Calculated properties

melt-quenched amorphous Fe₀.₅₆B₀.₁₆Ta₀.₁₆Si₀.₁₂ was studied in r2SCAN (remark: a learned potential made the glass), where its gravimetric density equals 9.212 g cm⁻³, its mean coordination number (MCN) equals 12.0, its mean bond length ⟨d⟩ equals 2.557 Å and its ΔE_f equals -0.0637 eV per atom.
Within r2SCAN+rVV10, amorphous Hf62La25Zr13 oxynitride with 31% N (remark: a learned potential made the glass) is found to have a gravimetric density of 8.183 g cm⁻³, a Young's modulus E of 128 GPa, a mean cation coordination number of 6.06, a mean bond length ⟨d⟩ of 2.236 Å and a ΔE_f of -3.07 eV per atom.
glassy Sn₀.₃₁Zn₀.₃Mg₀.₂₄Ga₀.₁₅O₁.₃₉ was studied in r2SCAN+rVV10 (remark: a learned potential made the glass), where its gravimetric density equals 5.441 g cm⁻³, its Young's modulus E equals 114 GPa, its mean cation coordination number equals 4.92, its mean bond length ⟨d⟩ equals 2.011 Å and its ΔE_f equals -1.98 eV per atom.
glassy Si₀.₆₅Ta₀.₃₅O₂.₁₇ was studied in a learned potential, where its specific mass equals 3.847 g cm⁻³, its atomic number density equals 63.23 atoms/nm³ and its mean cation coordination number equals 4.411.